Simulation summary

crystal, space group, theory, R at λ = 450 nm [%], R at λ = 550 nm [%], R at λ = 633 nm [%], R at λ = 650 nm [%]
rhombohedral intermetallic YMg2Au4Al, R-3m, r2SCAN, 67, 66, 67, 68
monoclinic intermetallic La8PtZn2, C2/m, r2SCAN, 65, 68, 67, 67
MgZr2Al, P4/mmm, r2SCAN, 54, 52, 55, 56
Y8As3S4, C2/m, r2SCAN, 22, 24, 36, 40
orthorhombic intermetallic V13W3, Amm2, r2SCAN, 53, 54, 54, 54
tetragonal Ca2RhPt3Ge4 (calcium rhodium platinum germanide), P-4m2, r2SCAN, 46, 64, 60, 60
cubic intermetallic MgFeRhPd, F-43m, r2SCAN, 57, 53, 55, 55
Sr2Ni4InSb3, P-4m2, r2SCAN, 29, 43, 52, 52
tetragonal Ca2Rh5InAs2 (calcium rhodium indium arsenide), P4/mbm, r2SCAN, 46, 54, 55, 55
HoFe4Al8, I4/mmm, r2SCAN, 47, 46, 52, 52
trigonal C3 Ga4 N1 Ti8, P-3m1, r2SCAN, 47, 53, 52, 51
hexagonal intermetallic Sc3IrPd2Sn3, P-62m, r2SCAN, 43, 55, 53, 52
monoclinic LaY2AcSe4 (lanthanum yttrium actinium selenide), P2/m, r2SCAN+rVV10, 12, 47, 63, 66
CaCePt2As2, P-3m1, r2SCAN, 33, 43, 45, 46
orthorhombic intermetallic Sr2PtAgSn2, Pmc2_1, r2SCAN, 48, 44, 38, 42
rhombohedral intermetallic Sc3Cu2Al7, R-3m, r2SCAN, 59, 58, 59, 59
Sr2AuIn8, P4/mmm, r2SCAN, 73, 75, 77, 78
hexagonal Hf3CuAl3Si2 (hafnium copper aluminum silicide), P-62m, r2SCAN, 51, 52, 54, 54
tetragonal intermetallic Ta4FeRu3, I4/mmm, r2SCAN, 54, 53, 50, 50
tetragonal intermetallic SrMg2In, P4/nmm, r2SCAN, 68, 72, 64, 64
triclinic intermetallic Ru2Rh5Pt2, P-1, r2SCAN, 77, 80, 81, 81
rhombohedral Zr3N (zirconium nitride), R-3c, r2SCAN, 48, 53, 55, 54
tetragonal intermetallic Ca4Pt, I4_1/amd, r2SCAN, 57, 67, 74, 75
PrCu2Ge2, I4/mmm, r2SCAN, 50, 47, 52, 53